{"compound": "monoclinic SnSiO4", "space_group": "C2", "method": "PW91", "remark": "doubtful: it includes the strain energy of another functional's geometry", "E_form [eV atom⁻¹]": -2.03}
{"compound": "monoclinic Hf2ZrS6", "space_group": "C2/m", "system": "(001) in-plane biaxial strain of -1.5%", "method": "PET-OMat-S+D3(BJ) (machine-learned potential)", "remark": "without LO-TO splitting", "ω_max(Γ) [cm⁻¹]": 343}
{"compound": "cubic Ti3WC4", "space_group": "Pm-3m", "method": "DFT-PBEsol", "density [g/cm³]": 7.866, "average nearest-neighbor distance [Å]": 2.148, "lattice parameter a [Å]": 4.296, "mean Ti-site bond distance (CN = 6) [Å]": 2.148}
{"compound": "face-centered cubic tantalum metal", "method": "DFT-PBE", "D(E) averaged from about 0.2 eV below to about 0.2 eV above E_F [states/eV per atom]": 1.226, "avg. Fermi velocity v_F [10⁵ m/s]": 5.533}